DFT (r2SCAN) run on low-density amorphous structure of InGaZnO₄ at 5.24 grams per cubic centimetre, 12 O atoms (those within 4 Å of the defect) at an O vacancy holding one H (charge -1; as H on metal; the missing O was bonded to 2 Ga and 2 Zn; nearest metals Ga at 1.8 Å, Zn at 2.5 Å, Ga at 2.9 Å, In at 3.3 Å and Zn at 3.5 Å) (remark: not checked against measurements; a learned potential made the glass; it may ionize in a larger cell; metals trap two of the electrons, and in HSE06 such forms are almost never as stable as charge +1; includes a lasting rearrangement of the glass; without the cell's charged background, about 0.2 eV higher per unit of positive charge) finished: site-averaged initial-state O 1s CLBE shift relative to the same sites without the defect = -0.12 eV